First-principles data

At the PBEsol+SOC level, Mn$_2$IrAl [#216] shows a DOS near E$_F$ (about ±0.2 eV) of 1.208 states/eV per atom, a largest local spin magnetic moment μ$_{spin}$ of 3.360 Bohr magnetons and a magnitude of the largest atomic orbital magnetic moment of 0.065 Bohr magnetons.
According to PBEsol, a (001) film of Cr2ZrS4 (about 11 Å thick (on the ordered crystal's own axes), with Se for the outermost S) has a magnetic moment per atom of 0.41 Bohr magnetons per atom.
According to r2SCAN, a nanosheet of WSnS$_4$ [#8] (N = 2 layers) has a workfunction of 6.03 eV.
At the LDA level, the Ni$_{\mathrm{Pt}}^{×}$ defect in PtNi$_3$Al$_4$ [#139] (relative to the pure elements, supercell of 32 atoms) (remark: doubtful: it includes the strain energy of another functional's geometry) shows a ΔE$_f$ of 0.78 eV.
According to HSE06, Sr$_2$Cu(101) [#140] (d$_{slab}$ = 5.1 Å) has a DOS near E$_F$ (about ±0.2 eV) of 0.720 states/eV per atom.
According to PBEsol, the In$_{\mathrm{Ga}}$ defect (4-fold site) in Sr$_2$Au$_4$Ga$_3$Ge [#21] (site fraction 1/9) (remark: doubtful: it relaxed to a cell whose proportions differ from the given one's by over 8%) has a DOS near E$_F$ (about ±0.4 eV) of 0.415 states/eV per atom.
According to HSE06, BaCdCr2O8 [I-4m2] has a calculated electronic band gap of 3.62 eV.
According to r2SCAN, the (11-20) surface of SrAuP [P63/mmc] (6.5 Å film) has a conduction band minimum below the vacuum level of 3.71 eV.
At the PET-OMat-S (machine-learned potential) level, a neutral Ni-on-Pt antisite in Fe3PtPdNi3 [P4mm] (32-atom cell, from the pure elements) shows a ΔE$_f$ of 0.56 eV.
At the HSE06 level, the (10-10) surface of Sr2CdO3 [P-3m1] (9.2 Å film) shows a conduction band minimum below the vacuum level of 2.13 eV.
At the PET-OMAD-S (machine-learned potential) level, Pt$_2$ZnGe$_2$ [#164] shows an average volume per atom of 16.6 Å^3/atom.
According to r2SCAN, MgCdSSe(110) [#123] (d$_{slab}$ = 13.6 Å) has a surface energy σ of 0.30 J/m^2.